First-principles data

formula	case	theory	remark	lowest-formation-energy charge state with the Fermi level at the valence band edge of amorphous Y2O3 [e]	thermodynamically stable charge state for E_F at the a-Y2O3 CBM [e]
vacant O site near the boundary between non-crystalline Y2O3 and non-crystalline SiO2	3.0 Å deep in the a-SiO2 layer measured from interface 1, bonded to 2 Si	HSE	one site in one model; shallow levels aren't counted; a nearby site is lower; a lower state of another sort isn't counted; includes a wider rearrangement of the stack	2	0.00